DFT results

[r2SCAN+rVV10] one S atom on free-standing monolayer 1H-WS2 with two S vacancies, one in each face and as close as they can be (remark: barely checked against measurements): E(host) + E(free atom) − E(host + atom) at the lowest-energy site = 5.93 eV, ΔE vs a pristine-sheet adatom (deepest site) = -4.08 eV
[PBEsol on rescaled r2SCAN geometries] Ru (P6₃/mmc), N-S pair (interstitial N and S on Ru's site), 96-site cell, d_pair = 4.33 Å, 1 host neighbor in common, CN(N–Ru) = 5 (remark: not checked against measurements; the interaction reaches far, so further shells and periodic images may matter): E_b (positive if bound) = 0.343 eV
[DFT-r2SCAN] Rh (Fm3̄m), Mn-Mn pair (Mn on Rh's site), spin-up/spin-down pair at r = 4.65 Å, sites 4.66 Å apart in the undistorted lattice, 2 matrix atoms neighbouring both, periodic cell of 108 sites (remark: this method missed its lab check on indium's pairs in Cu and Ag; this functional magnetizes the host in some of these cells, perhaps spuriously): E_b (positive if bound) = -0.002 eV
[HSE06+rVV10 on r2SCAN+rVV10 geometries] single Re atom on free-standing ML 1H-MoSe₂ with a pair of nearest-neighbour vacant Se columns (remark: the same calculation in r2SCAN+rVV10 missed its lab check): depth of the deepest binding site below the free-atom energy (positive if bound) = 5.88 eV, ΔE at the most stable site, relative to an adatom on the defect-free sheet = -4.87 eV
[RPBE on rescaled r2SCAN geometries] Al (Fm3̄m), Ta-O pair (Ta on Al's site and interstitial O), 108-site cell, d_pair = 4.31 Å, 1 host neighbor in common, CN(O–Al) = 4 (remark: not checked against measurements; the interaction reaches far, so further shells and periodic images may matter): E_b (positive if bound) = 0.082 eV
[RPBE on rescaled r2SCAN geometries] Ir (Fm3̄m), Mn-N pair (Mn on Ir's site and interstitial N), supercell, N_sites = 108 (remark: not checked against measurements; the functionals find different magnetic states): maximum binding energy among the configurations examined (attraction positive) = 0.609 eV
[RPBE-D3(0) on r2SCAN+rVV10 geometries] one Si atom on free-standing monolayer 1H-WSe₂ with a double Se vacancy spanning both faces at minimum separation (remark: barely checked against measurements): E(host) + E(free atom) − E(host + atom) at the lowest-energy site = 3.81 eV, ΔE vs a pristine-sheet adatom (deepest site) = -2.50 eV
[RPBE on rescaled r2SCAN geometries] AlRu (Pm3̄m), N-O pair (interstitial N and interstitial O), CsCl structure type, 108 lattice sites, pair separation 3.69 Å, no common host nearest neighbours, N with 2 Al and 4 Ru nearest neighbours, O with 2 Al and 2 Ru (remark: not checked against measurements; the interaction reaches far, so further shells and periodic images may matter): E_b (positive if bound) = -0.153 eV